We ran r2SCAN on HSE06 geometries on Y on Hf's site next to interstitial Cu in monoclinic HfO2 in P21/c (charge +1, spin 1/2, about C1 symmetry, nucleus: O with 1 Cu at 1.90 Å, 2 Hf at 2.13 to 2.14 Å and 1 Y at 2.30 Å, 1.9 Å from the atom with the most spin) (remark: the sign means little, as η is near 1) and found that its electric quadrupole interaction constant eQV_zz/h of O-17 is -4.16 MHz.
When the band of the Si-O stretch of OH bonded to Si (the lower in wavenumber of 2 such; one mode per cell) at the reacting site after the step Zn-O-H* + HfCl4 → Zn-O-HfCl3* + HCl (earlier: ZnMe2 binds at O-H and loses Me as CH4, then H2O replaces the grafted group's Me with OH, releasing CH4) on hydroxylated (101) face of α-cristobalite SiO<sub>2</sub> with 4.9 OH nm⁻² present as single silanols (cell covering 1.6 square nanometres) is calculated with PBEsol (remark: not checked against measurements; the product may have lower forms; rough, from few k-points), the IR intensity per cell summed over both in-plane directions is 380 km/mol.
When a B dopant on an Al site complexed with a vacancy on the N sublattice (B<sub>Al</sub>–V<sub>N</sub>) in AlN (aluminum nitride) (Cs geometry, charge q = +3) is calculated with r2SCAN, the average distance between the defect B atom and 3 neighboring N atoms is 1.528 Å and the net spin magnetic moment is 0 Bohr magnetons.
We ran DD-PBE0 on interstitial molecular N<sub>2</sub> in amorphous indium gallium oxide (In:Ga = 2:1) (at a void-edge site hosting molecular N<sub>2</sub> at q = 0, one N coordinated to In at 2.45 Å, the other not metal-coordinated, E<sub>F</sub> = E<sub>C</sub>, N<sub>2</sub> gas reference) (remark: a learned potential made the glass; not checked against measurements; without dispersion; one site in one model) and found that its charged-state formation energy (q = 0) is 1.01 eV.
We ran r2SCAN+rVV10 on rev-vdW-DF2 geometries on an ordered monolayer of the carboxylic acid C19H38O2 (R-COOH → RCOO* + ½ H2, R = octadecyl) on bare CoSi2(111), ending in a Si-Co-Si trilayer (remark: not checked against measurements; a small difference, which magnifies errors) and found that its differential reaction energy per molecule from 3.28 to 4.10 molecules/nm² (negative = favorable) is -4.1 eV and its differential reaction energy per molecule from 4.10 to 5.47 molecules/nm² (negative = favorable) is 2.1 eV.
When randomly distributed Pd_Ni substitutional defects in NiSi (nickel monosilicide) in Pnma, orthorhombic (Ni-site fraction 6%, overall site fraction 3.1/100) is calculated with PBEsol, the Fermi-level DOS per atom is 0.27 states/(eV atom).
When an O atom (neighbours Zn at 1.90 Å (which has 4 O), Zn at 1.91 Å (3 O), Zn at 1.94 Å (4 O), Zn at 2.07 Å (4 O); 3.23 Å from the defect) at an O vacancy holding two H (charge 0; as two H on metals; the missing O was bonded to 1 Ga and 3 Zn; nearest metals Ga at 1.8 Å, Zn at 2.0 Å, Zn at 2.7 Å, Zn at 2.8 Å and Zn at 3.1 Å) in Ga-Zn-O in the amorphous phase (Ga:Zn at. ratio 1:5) is calculated with LAK on r2SCAN geometries (remark: such values missed their lab check; a learned potential made the glass), the ¹⁷O quadrupolar coupling constant C_Q is -1.22 MHz and the asymmetry parameter η of the electric field gradient tensor is 0.56.
We ran r2SCAN on a C dopant on an O site complexed with a Mg dopant on an Al site (C<sub>O</sub>–Mg<sub>Al</sub>) in alpha-aluminium oxide in R-3c, rhombohedral (ground-state configuration in each charge state) (remark: the supercell may bias an open shell's anisotropy; not checked against measurements) and found that its lowest principal elastic dipole moment at charge 0 (positive sign: defect expands the lattice) is 7.7 eV, its intermediate principal elastic dipole component, charge 0 (sign convention: positive = expansive) is 13.8 eV and its P<sub>1</sub> in the 0 charge state (elastic dipole principal values ordered P<sub>1</sub> ≥ P<sub>2</sub> ≥ P<sub>3</sub>, positive for dilatation of the crystal) is 23.9 eV.
When the etch step (*Ge)2(*SiF)GeF → (*Ge)2GeF2 + *Si (F moving from its neighbour; once the site has reacted with 1 F2) on bare Si<sub>0.5</sub>Ge<sub>0.5</sub>(100) surface, buckled-dimer p(2×2) phase (computational cell spanning 1.22 nm² in the surface plane) is calculated with r2SCAN+rVV10 (remark: one random arrangement of the alloy), the Ge-F distance at the transition state (a bond that the reaction forms) is 1.90 Å and the silicon–fluorine separation in the transition state for the bond that breaks is 2.47 Å.
When the Cu interstitial (Cu<sub>i</sub>) in ferroelectric lithium tantalate is calculated with HSE06 (remark: a lower state may be missing; the guest may have taken a host atom's site; this method missed its lab check on levels), the zero-phonon transition energy for hole capture by the q = +1 defect is 2.99 eV, the d<sub>FC</sub> (hole capture, initial charge state +1) is 1.31 eV, the mean phonon energy ħω for hole capture at q = +1 is 54 meV, the lower bound to the Huang-Rhys S factor for hole capture at a centre in charge state +1 is 24.1, the classical NMP hole-capture barrier (initial charge state +1) is 0.55 eV and the peak emission energy E<sub>em</sub> for hole capture at charge +1 (if radiative) is 1.69 eV.
We ran HISS on a complex of one oxygen vacancy and 2 fluorine atoms near the interface of amorphous Al<sub>2</sub>O<sub>3</sub> with the β-Ga<sub>2</sub>O<sub>3</sub>(-201) substrate (1.1 Å into β-Ga<sub>2</sub>O<sub>3</sub> from interface 1) (remark: one site in one model; includes a wider rearrangement of the stack; involves a charge at which the stack's own anions bond to each other; the same calculation in HSE06 missed its lab check) and found that its Fermi-level position of the +2/0 charge-state crossover above the β-Ga<sub>2</sub>O<sub>3</sub> VBM is 2.83 eV.
When a P dopant on a Si site complexed with a P dopant on a Si site (P<sub>Si</sub>–P<sub>Si</sub>) in Si<sub>2</sub>N<sub>2</sub>O (disilicon dinitride oxide) in Cmc2<sub>1</sub>, orthorhombic (charge -2, C1 symmetry, local vibrational mode: the highest of 2, mainly a stretch of N-P) is calculated with r2SCAN (remark: its lab check passed, but had no case like this), the Δω<sub>harm</sub> (¹⁴N → ¹⁵N at an N site 1.53 Å from the defect P) is -32.6 cm⁻¹.
We ran HSE06 on Ti on Zr's site in monoclinic ZrO2 in P21/c (net spin 1 μB at charge -1 and 2 μB at charge -2) (remark: such barriers missed their lab check, and real ones can be far lower) and found that its classical barrier for electron capture at charge state -1 (configuration-coordinate diagram) is 0.13 eV.
We ran r2SCAN with a full core hole on an O atom (neighbours Ga at 1.85 Å (which has 4 O), Ga at 1.99 Å (5 O), In at 2.25 Å (6 O)) in In-Ga-O in the amorphous phase (In:Ga at. ratio 1:5) (undefected host, quenched structure no. 4, broadening width 1 eV, energies corrected to reproduce the experimental peak in ZnO) (remark: not checked against measurements; a learned potential made the glass) and found that its maximum cross-section σ<sub>max</sub> of the 1st of 4 O K-edge absorption peaks is 0.94 Mb, its O K-edge XAS peak cross-section (peak 2 of 4) is 0.70 Mb, its maximum cross-section of the 3rd of 4 peaks in the O K-edge absorption spectrum is 0.81 Mb and its O K-edge XAS peak cross-section (peak 4 of 4) is 0.36 Mb.
We ran CCSD(T)//ωB97X-D3(BJ) on the gas-phase protolysis Si(OCH3)2(OH)2 + H2O → Si(OCH3)(OH)3 + CH3OH and found that its enthalpy of reaction at 298 K is 4.1 kJ mol⁻¹.
We ran PBEsol on r2SCAN geometries on vacancy-assisted Rh migration in WC (tungsten carbide) in P-6m2, hexagonal (on the C sublattice, in a pair with one C vacancy) (remark: not checked against measurements; an upper bound; activation energies built on it missed their lab check) and found that its migration barrier within the (001) plane is 3.67 eV, its upper bound on the 3D migration barrier is 5.15 eV and its peak energy of the highest impurity–vacancy exchange step, measured from the most strongly bound impurity–vacancy pair is 1.18 eV.